Simulation summary

- dissociative (e,2e) reaction of gas-phase PtCl2(CO) leading to neutral PtCl(CO) and the Cl⁺ ion: ωB97M-V//ωB97X-D3(BJ) (remark: not checked against measurements) reaction threshold energy from thermochemistry at 0 K 15.38 eV
- SO2F + F⁻ channel of DEA to gaseous SO2F2: ωB97M-V//ωB97X-D3(BJ) (remark: not checked against measurements) reaction threshold energy from thermochemistry at 0 K 1.18 eV
- gas-phase dissociative electron attachment e⁻ + V(NEtMe)3 → V(NEtMe)2 + NEtMe⁻: ωB97M-V//ωB97X-D3(BJ) (remark: not checked against measurements) reaction threshold energy from thermochemistry at 0 K 2.42 eV
- reaction GeCl2(PH3)(g) + e⁻ → GeCl2⁻(g) + PH3(g): CCSD(T)//ωB97X-D3(BJ) (remark: not checked against measurements) reaction threshold energy from thermochemistry at 0 K -1.09 eV
- gas-phase dissociative electron attachment e⁻ + GeMe3(NEtMe) → GeMe3⁻ + NEtMe: PBE0-D3(BJ)//ωB97X-D3(BJ) (remark: not checked against measurements) reaction threshold energy from thermochemistry at 0 K 1.94 eV
- gas-phase ion-pair dissociation e⁻ + HfH2Cl → HfHCl⁺ + H⁻ + e⁻: CCSD(T)//ωB97X-D3(BJ) (remark: not checked against measurements) reaction threshold energy from thermochemistry at 0 K 9.64 eV
- gas-phase ion-pair formation e⁻ + MeSO3H → SO2(OH)⁻ + CH3⁺ + e⁻, parent molecule: methanesulfonic acid: B2GP-PLYP-D3(BJ)//ωB97X-D3(BJ) (remark: not checked against measurements) reaction threshold energy from thermochemistry at 0 K 9.76 eV
- TaF⁻ + H dissociation channel of electron attachment to an isolated TaHF molecule: ωB97M-V//ωB97X-D3(BJ) (remark: not checked against measurements; a ground state's spin is unsure) reaction threshold energy from thermochemistry at 0 K 2.13 eV
- gas-phase dissociative electron attachment e⁻ + (SiMe2OMe)2O → (CH3)2SiOSi(CH3)2OCH3 + OCH3⁻, parent molecule: 1,3-dimethoxytetramethyldisiloxane: r2SCAN-D4//ωB97X-D3(BJ) (remark: not checked against measurements) reaction threshold energy from thermochemistry at 0 K 3.49 eV
- gas-phase dissociative electron attachment e⁻ + SiMe3Et → SiMe2Et + CH3⁻: r2SCAN-D4//ωB97X-D3(BJ) (remark: not checked against measurements) reaction threshold energy from thermochemistry at 0 K 3.75 eV
- gas-phase ion-pair formation e⁻ + ZrMeF → ZrMe⁺ + F⁻ + e⁻: ωB97M-V//ωB97X-D3(BJ) (remark: not checked against measurements; a ground state's spin is unsure) reaction threshold energy from thermochemistry at 0 K 9.52 eV
- the gas-phase dissociative ionization e⁻ + Fe(C4H6) → Fe + 1,3-C4H6⁺ + 2 e⁻, ligand: butadiene: PBE0-D3(BJ)//ωB97X-D3(BJ) (remark: not checked against measurements) reaction threshold energy from thermochemistry at 0 K 9.86 eV
- CHFCl + Cl⁻ channel of DEA to gaseous CHFCl2: r2SCAN-D4//ωB97X-D3(BJ) (remark: not checked against measurements) reaction threshold energy from thermochemistry at 0 K -0.29 eV
- the gas-phase ion-pair formation e⁻ + Si(nPr)(OMe)3 → Si(nPr)(OMe)2⁺ + OCH3⁻ + e⁻: B2GP-PLYP-D3(BJ)//ωB97X-D3(BJ) (remark: not checked against measurements) reaction threshold energy from thermochemistry at 0 K 9.43 eV
- gas-phase dissociative electron attachment e⁻ + NHtBu → NtBu + H⁻, parent molecule: tert-butylaminyl radical: B2GP-PLYP-D3(BJ)//ωB97X-D3(BJ) (remark: not checked against measurements) reaction threshold energy from thermochemistry at 0 K 3.07 eV
- the gas-phase ion-pair formation e⁻ + ZrCpH3 → ZrCpH2⁺ + H⁻ + e⁻: CCSD(T)//ωB97X-D3(BJ) (remark: not checked against measurements) reaction threshold energy from thermochemistry at 0 K 8.70 eV